{"formula": "MgSeO3", "sg": "Pnma", "xc": "PBEsol", "mean atomic volume [Å3/atom]": 11}
{"formula": "TaNi7As2", "sg": "I4/mmm", "case": "neutral Ta_Ni center (12-fold site), 50-atom cell, μi = μi(pure element)", "xc": "PBEsol", "defect formation energy [eV]": 1.1}
{"formula": "RuIn3", "sg": "P42/mnm", "case": "(100) surface, 14.0 Å film", "xc": "r2SCAN+D3(BJ)+SOC", "remark": "doubtful: it includes the strain energy of another functional's geometry", "surface energy per unit area [J/m2]": 1.7}
{"formula": "TiPt5P", "sg": "P4/mmm", "case": "Cl_P center, 1 of 4 replaced", "xc": "LDA", "remark": "doubtful: it includes the strain energy of another functional's geometry", "ΔE_sub [eV]": 3.6}
{"formula": "CsMnTe2", "sg": "P-1", "xc": "N12", "largest on-site spin moment [Bohr magnetons]": 3.441}
{"formula": "Ti4NbAl11", "sg": "P4mm", "case": "Zr_Nb center, 1 of 4 replaced", "xc": "r2SCAN", "density of states N(E) averaged over approximately EF ± 0.4 eV [states/eV per atom]": 0.403}
{"formula": "Al6BP7", "sg": "R3m", "case": "neutral V_Al center (site 5 of 6), 56-atom simulation cell", "xc": "r2SCAN", "mean radial shift ⟨Δr⟩ of the defect's first neighbours (negative if inward) [angstrom]": -0.004, "maximum host-atom displacement [angstrom]": 0.097}
{"formula": "NaCuZrTe3", "sg": "Pnma", "case": "(001) surface, 10.8 Å film", "xc": "r2SCAN", "conduction band minimum below the vacuum level [eV]": 4.2}
{"formula": "Ba3CaTe4", "sg": "Cmmm", "case": "neutral O interstitial, 32-atom cell, from the pure elements", "xc": "r2SCAN+D3(BJ)-ATM", "remark": "doubtful: it includes the strain energy of another functional's geometry", "defect formation energy [eV]": -1.4}
{"formula": "La2Rh3CuAl4", "sg": "P-4m2", "xc": "HSE06", "density of states N(E) averaged over approximately EF ± 0.4 eV [states/eV per atom]": 0.590}
{"formula": "Cs2Mg2KTlTe4", "sg": "Cm", "xc": "HSE06", "mean atomic volume [Å3/atom]": 43}
{"formula": "MgCd4S3Te2", "sg": "I-4m2", "case": "(100) surface, 6.5 Å film", "xc": "TM", "ionization potential [eV]": 5.3}
{"formula": "InSbSe", "sg": "Cm", "xc": "r2SCAN+D3(BJ)", "effective mass of electrons [mₑ]": 0.26}
{"formula": "TlInF3", "sg": "C2/m", "case": "(110) surface, 16.7 Å film", "xc": "HSE06", "computed electronic band gap [eV]": 3.3}
{"formula": "MoSeTe", "sg": "Imm2", "case": "two-dimensional structure, 2 monolayers", "xc": "HISS", "computed min. direct gap [eV]": 1.576}
{"formula": "Pt3Si", "sg": "C2/m", "case": "Fe_Pt center (site 1 of 3), 4.17% Fe doping", "xc": "PBEsol", "lattice parameter along the a axis [angstrom]": 7.759, "b-axis length [angstrom]": 7.710, "lattice constant c [angstrom]": 5.379, "mean dopant–neighbour distance over the 2 closest atoms [angstrom]": 2.367, "change in average atomic volume [%]": -0.985}
{"formula": "SrTl3(111) surface", "sg": "Pm-3m", "case": "film 14.1 angstroms in thickness", "xc": "vdW-DF3-opt1", "remark": "doubtful: it includes the strain energy of another functional's geometry", "surface energy per unit area [J/m2]": 0.5}
{"formula": "Ba3SnN", "sg": "P63/mmc", "xc": "r2SCAN+rVV10", "density of states N(E) averaged over approximately EF ± 0.4 eV [states/eV per atom]": 0.809}
{"formula": "GaAl2N2As", "sg": "P3m1", "case": "Zn_Al center (site 3 of 4), 1 of 16 replaced", "xc": "HSE06", "density of states N(E) averaged over approximately EF ± 0.4 eV [states/eV per atom]": 0.054}
{"formula": "Ba2PrSbO6", "sg": "R-3", "xc": "PBEsol", "lattice parameter along the a axis [angstrom]": 6.055, "lattice constant c [angstrom]": 14.68}
{"formula": "KTl2AgH4", "sg": "Imm2", "xc": "LAK", "computed electronic band gap [eV]": 1.0}
{"formula": "Cu2CdGeSTe3", "sg": "Cm", "case": "P_Te center (site 1 of 2), 1 of 12 replaced", "xc": "SevenNet-0 (machine-learned potential)", "ΔE_sub [eV]": 0.5}
{"formula": "kesterite Cu2ZnSnS4", "case": "Ag_Sn center, 1 of 4 replaced", "xc": "TM", "remark": "doubtful: it includes the strain energy of another functional's geometry", "ΔE_sub [eV]": 2.0}
{"formula": "Hf6PtGe2", "sg": "P31m", "xc": "r2SCAN+SOC", "density of states N(E) averaged over approximately EF ± 0.4 eV [states/eV per atom]": 0.787}
{"formula": "NiGa3", "sg": "P42/mnm", "xc": "r2SCAN", "remark": "doubtful: it includes the strain energy of another functional's geometry", "formation energy from the elements [eV/atom]": -0.2}
{"formula": "Y5PtTe4(110) surface", "sg": "I4/mmm", "case": "film 11.9 angstroms in thickness", "xc": "BEEF-vdW", "E_vac − EF [eV]": 3.4}
{"formula": "Na2AgBi3ZrS8", "sg": "C2/m", "xc": "r2SCAN+rVV10", "remark": "doubtful: it includes the strain energy of another functional's geometry", "alloy formation enthalpy from the R-3m parent compounds Ag3Bi3ZrS8 and Na3Bi3ZrS8 [meV/atom]": 4.312}
{"formula": "TiCuAl", "sg": "I4mm", "case": "neutral V_Ti center, 27-atom simulation cell", "xc": "HSE06", "density of states N(E) averaged over approximately EF ± 0.4 eV [states/eV per atom]": 0.461}
{"formula": "RbKAuP", "sg": "Ama2", "case": "neutral Au-on-K antisite, 32-atom cell", "xc": "HSE06", "computed widest gap in the density of states around EF [eV]": 1.557, "computed HOMO-LUMO gap [eV]": 1.557}
{"formula": "YIr4Ga6(001) surface", "sg": "I-42m", "case": "film 4.6 angstroms in thickness", "xc": "LDA", "density of states N(E) averaged over approximately EF ± 0.2 eV [states/eV per atom]": 0.703}
{"formula": "TaWMo3N5", "sg": "P3m1", "case": "neutral V_Ta center, 40-atom simulation cell", "xc": "optB86b-vdW", "density of states N(E) averaged over approximately EF ± 0.4 eV [states/eV per atom]": 0.476}
{"formula": "MgZn5S5Te", "sg": "P3m1", "case": "neutral S_Te center, 48-atom simulation cell", "xc": "r2SCAN", "computed widest gap in the density of states around EF [eV]": 1.193, "computed HOMO-LUMO gap [eV]": 1.193}